[r2SCAN+rVV10] initially bare InP(110), after adsorbing 4.1 Br per nm², 1.47 nm² cell (remark: a rebuilt layer, which a real surface needn't reach; this method missed its lab check on level shifts): VBM of the upper half of the slab vs. vacuum = -6.12 eV, conduction band edge of the slab's upper half on the absolute (vacuum) scale = -4.96 eV
[r2SCAN+rVV10] initially bare α-quartz SiO2(0001), closed by siloxane bridges, after replacing 3.5 O per nm² by S, 1.44 nm² cell: VBM of the upper half of the slab vs. vacuum = -7.10 eV, conduction band edge of the slab's upper half on the absolute (vacuum) scale = -2.36 eV
[r2SCAN+rVV10] initially bare 4H-SiC(11-20), after adsorbing 14.9 O per nm², 1.07 nm² cell (remark: a lower structure may exist; a rebuilt layer, which a real surface needn't reach; this method missed its lab check on level shifts): VBM of the upper half of the slab vs. vacuum = -5.78 eV, conduction band edge of the slab's upper half on the absolute (vacuum) scale = -3.94 eV
[r2SCAN+rVV10] bare (001) face of tetragonal-phase SrTiO3, terminated by a SrO plane, 1.21 nm² surface cell: VBM of the upper half of the slab vs. vacuum = -4.13 eV, conduction band edge of the slab's upper half on the absolute (vacuum) scale = -1.73 eV
[HSE06//r2SCAN+rVV10] a rearranged form of fluorinated α-Al2O3(1-102), with terminal F and bridging F, after replacing 2.5 O per nm² by 2 F each, 1.22 nm² cell (remark: a rebuilt layer, which a real surface needn't reach): VBM of the upper half of the slab vs. vacuum = -10.12 eV, conduction band edge of the slab's upper half on the absolute (vacuum) scale = -2.63 eV
[r2SCAN+rVV10] HCl adsorbed on clean Si(100)-p(2×2) with tilted dimers, 5.1 molecules nm⁻², 1.18 nm² surface cell (remark: a rebuilt layer, which a real surface needn't reach; this method missed its lab check on level shifts): VBM of the upper half of the slab vs. vacuum = -5.97 eV, conduction band edge of the slab's upper half on the absolute (vacuum) scale = -4.42 eV
[r2SCAN+rVV10] AlN(0001) with 75% of the surface Al atoms terminated by OH and 25% by H2O, after adsorption of 1.0 HF/nm², 1.00 nm² surface cell (remark: a rebuilt layer, which a real surface needn't reach; the polar slab has an unscreened field; the starting surface has a lower form): VBM of the upper half of the slab vs. vacuum = -7.18 eV, conduction band edge of the slab's upper half on the absolute (vacuum) scale = -2.34 eV
[HSE06//r2SCAN+rVV10] initially bare hexagonal La2O3(0001) after adsorption of 7.5 HBr per nm², 1.20 nm² surface cell (remark: a rebuilt layer, which a real surface needn't reach): VBM of the upper half of the slab vs. vacuum = -7.51 eV, conduction band edge of the slab's upper half on the absolute (vacuum) scale = -2.08 eV